Calculated properties

When a complex of a nitrogen self-interstitial and germanium on the gallium site (N_i–Ge_Ga) in GaN (charge +1, spin 1/2, about C1 symmetry, nucleus: N with 1 N at 1.33 Å and 2 Ga at 1.89 to 1.90 Å, part of the defect and with the most spin) is calculated with DD-PBE0 on HSE06 geometries, the ¹⁴N isotropic hyperfine coupling constant is 18.0 MHz, the ¹⁴N dipolar HFCC A_dip (A∥ = A_iso + 2A_dip) is 27.0 MHz, the ¹⁴N quadrupole coupling constant e²qQ/h is -4.05 MHz and the local spin population from Voronoi analysis is 0.500 electrons.

When Ca on Al's site next to Ca on Al's site in wurtzite AlN (space group P63mc) (charge -1, spin 1/2, about Cs symmetry, nucleus: N with 4 Al at 1.87 to 1.91 Å, 2.83 Å from the atom with the most spin, mean of 2 alike) is calculated with r2SCAN on HSE06 geometries (remark: in a test radical the isotropic part was over 25% off the all-electron value), the ¹⁴N isotropic hyperfine coupling constant is 4.78 MHz and the ¹⁴N dipolar HFCC A_dip (A∥ = A_iso + 2A_dip) is 2.88 MHz.

When a complex of the nitrogen vacancy and carbon on the boron site (V_N–C_B) in h-BN (space group #194) (at the measured lattice, charge +1, spin 1/2, about C2v symmetry, nucleus: N with 1 C at 1.32 Å and 2 B at 1.48 to 1.50 Å, 1.32 Å from the atom with the most spin, mean of 2 alike) is calculated with hybrid DFT (HSE06), the ¹⁴N isotropic hyperfine coupling constant is 11.6 MHz, the ¹⁴N dipolar HFCC A_dip (A∥ = A_iso + 2A_dip) is 3.14 MHz, the ¹⁴N quadrupole coupling constant e²qQ/h is 1.43 MHz, the η is 0.25, the local spin population from Voronoi analysis is 0.019 electrons and the local s-channel spin population (PAW-sphere projection) is 0.004 electrons.